compound & space group & method & remark & hole mass (harmonic mean over directions) [m_e] \\
\hline
HfTi$_2$FeOs$_2$Al$_6$ & Imm2 & r²SCAN & doubtful & 0.611 \\